DFT results

Calculations on an O atom (bonded to 1 In and 3 Ga; 3.16 Å from the defect) at an O vacancy (charge 0; the missing O was bonded to 2 In, 1 Ga and 1 Zn; nearest metals In at 1.8 Å, Zn at 1.9 Å, Ga at 2.2 Å, In at 2.7 Å and Zn at 3.2 Å) in amorphous InGaZnO4 with r²SCAN (remark: not checked against measurements; a learned potential made the glass; with the core hole its sign may differ) yield an initial-state O 1s binding energy relative to the average for oxygen in the defect-free film of 0.40 eV and an initial-state O 1s core-level shift (CLS) from the same atom's binding energy in the pristine structure of 0.06 eV.